Q: What does DFT-r2SCAN give for FeMoP<sub>2</sub> in P6<sub>3</sub>/mmc, no. 194?
A: The maximum on-site magnetic moment is 1.81 μ_B, the volume magnetization μ<sub>0M</sub> is 0.00 T, the magnitude of the spin polarization at the Fermi level is 0.0 % and the energy advantage of parallel spin alignment over the best alternative arrangement is -10 meV per magnetic atom.

Task: estimate the DFT-r2SCAN result for α-quartz SiO2 in P3221.
Answer: maximum eigenvalue of the hole effective-mass tensor 9.63 mₑ, separation ΔE between the top valence band and the next lower band at the hole band edge 0.44 eV, minimum energy separation to the next conduction band for states near the CBM 3.34 eV, smallest separation ΔE<sub>min</sub> to the next band for near-edge hole states 0.05 eV, magnitude of the exchange splitting of the conduction band edge 0.00 eV and splitting between the spin-up and spin-down valence band maxima 0.00 eV

Q: What does the Bethe-Salpeter equation (on r2SCAN's bands) give for K3H5P4O14 in C2/c?
A: The total oscillator strength of the lowest bright exciton is 0.35 per nm³, the singlet–triplet energy gap ΔE<sub>ST</sub> is 188.6 meV, the oscillator strength f of the lowest-energy bright exciton, maximized over light polarization is 1.1 per nm³, the BSE-calculated electron–hole binding energy of the lowest-lying spin-singlet exciton is 1.313 eV, the splitting between the lowest singlet and the lowest bright exciton is 377 meV and the E(first non-dark singlet) − E(S<sub>1</sub>) is 0.000 meV.

Task: estimate the DFT-r2SCAN result for GaCd<sub>4</sub>Pd<sub>3</sub> in I4/mcm, no. 140.
Answer: net spin moment 0.00 Bohr magnetons per atom

Task: estimate the DFT-r2SCAN result for Mg2Hg in Pnma.
Answer: solar absorptance of a flat surface 21 %, plasmonic figure of merit −ε′/ε″ at 555 nm 0.92, reflectivity R(λ = 555 nm) 77 %, T<sub>vis</sub> (daylight, 10 nm thick film) 16 % and variation of reflectance R with polarisation at 555 nm 1 points

Task: estimate the PET-OMat, anharmonic (SCPH), on a structure that the potential relaxed and DFT didn't result for La2O2Se in P-3m1 (temperature: 300).
Answer: minimum static SCPH frequency in the supercell at room temperature with a machine-learning interatomic potential 33 cm-1, static frequency of the softest cell-doubling mode at room temperature (SCPH, machine-learned potential) 56 cm-1, σ^A(300 K) from SCPH using an ML potential 0.23, F<sub>vib</sub>(300 K, SCPH, MLIP) -8.7 meV per atom and temperature above which the structure is dynamically stable by SCPH with a machine-learning interatomic potential 0.0 K

Task: estimate the DFT-HSE06 result for Mg3Sb2 in P-3m1.
Answer: calculated min. direct gap 1.78 eV

Task: estimate the r2SCAN+rVV10 result for NaSc(SO4)2 in P3.
Answer: ΔE<sub>f</sub> -2.17 eV atom⁻¹

Q: What does vdW-DF3-opt2 give for MoNbB<sub>4</sub> in P6/mmm, no. 191?
A: The atomic volume is 9.0 A^3/atom.

Q: What does DFT-HSE06 give for CsBH4 in P4/nmm?
A: The calculated min. direct gap is 7.40 eV.

Q: What does rev-vdW-DF2 give for PbHf<sub>2</sub>H<sub>2</sub> in P-3m1, no. 164?
A: The atomic volume is 14.6 A^3/atom.

Q: What does DFT-r2SCAN give for Re4RuAl2 in I4/mmm?
A: The net spin moment is 0.00 Bohr magnetons per atom.

Q: What does DFT-r2SCAN give for cubic spinel Zn<sub>2</sub>GeO<sub>4</sub>?
A: The electron effective mass m* is 0.26 mₑ.

Q: What does DFT-r2SCAN give for K<sub>2</sub>B<sub>6</sub>H<sub>6</sub> in Fm-3m, no. 225?
A: The crystallographic density D<sub>x</sub> is 1.46 g/cm3, the formation energy ΔE<sub>cp</sub> relative to the most competing phases is 33 meV per atom and the E<sub>coh</sub> per atom is 4.13 eV atom⁻¹.

Q: What does DFT-r2SCAN give for Nb<sub>6</sub>BaO<sub>16</sub> in Amm2, no. 38?
A: The calculated Kane energy at the minimum direct band gap is 0.01 eV.

Task: estimate the DFT-r2SCAN result for CaHfH<sub>12</sub>P<sub>6</sub>O<sub>12</sub> in R-3, no. 148.
Answer: ΔE<sub>f</sub> -1.52 eV atom⁻¹